rev-vdW-DF2 gives the band of the bend of OH bonded to Hf and Si (mixed with the wag of NH2 bonded to Hf and N; one mode per cell) at the reacting site after the step O-HfCl3* + N2H4 → O-HfCl2(NHNH2)* + HCl (earlier: HfCl4 binds at O-H and loses Cl as HCl) on OH-terminated α-cristobalite SiO2(101) with 4.9 single Si-OH groups per nm² (1.6 nm² cell) (remark: not checked against measurements; the product may have lower forms) an infrared intensity (per cell, field normal to the surface) of 250 km/mol. r2SCAN+rVV10 predicts that an isolated slab with 6 metal-atom layers built from bulk ferroelectric Pca21 HfO2 in the (100) orientation (polar axis c, with 1 HCl taken up on each face per 25 Å² cell) (remark: not checked against measurements; the bare film is only metastable) has an energy change from the bare film (per HCl taken up, negative if favorable) of -1.774 eV.